First-principles data

Task: estimate the r²SCAN+rVV10 result for trigonal Lu₂S₄Zn (P3m1).
Answer: ΔH_f -1.92 eV/atom

Task: estimate the r²SCAN result for hexagonal AsHf₃Se₂ (P6̄2m).
Answer: electrical resistivity of a square nanowire 8 nm wide at 300 K (r2SCAN) 41.6 uOhm cm

Task: estimate the HSE06 result for orthorhombic CaO₆Pd₃ (Cmmm).
Answer: ΔH_f -0.97 eV/atom

Q: What does r²SCAN give for Sc4NiB6 (Cmmm)?
A: The ΔH_f is -0.77 eV/atom.

Q: What does r²SCAN give for the (022̄1) facet of trigonal GaIn₂Pd₂ (P3̄m1)?
A: The surface energy is 1.06 J/m^2.

Q: What does r²SCAN+rVV10 give for tetragonal MnO₈PTb₂ (I4̄m2) (remark: 4f levels left out)?
A: The calculated electronic band gap is 1.57 eV.

Task: estimate the r²SCAN+rVV10 result for orthorhombic GaHgLiTe₃ (C222₁).
Answer: net magnetic moment μ 0.00 μB per atom

Q: What does Boltzmann equation in r²SCAN+rVV10, with Tl's mass set to 23 give for triclinic As₄PdSe₈Tl₂ (P1̄) (temperature: 300, mass of: Tl, mass: 23.0)?
A: The κ_l,avg (300 K, BTE, r2SCAN, mass of one element modified) is 0.56 W/(m·K), the r2SCAN Boltzmann-transport lattice thermal conductivity κ_l along the best-conducting direction at 300 K after mass substitution on one element is 0.82 W/(m·K), the lattice thermal conductivity along the least conductive direction at 300 K (BTE, r2SCAN, one element's atomic mass modified) is 0.33 W/(m·K), the κ_L,max/κ_L,min at 300 K (r²SCAN, BTE, mass of one element modified) is 2.50, the κ_lat (avg., isotopically pure, 300 K, r2SCAN-BTE, mass of one element modified) is 0.56 W/(m·K) and the average phonon linewidth-to-frequency ratio at 300 K from the r2SCAN Boltzmann transport equation with the mass of one element modified is 4.61 %.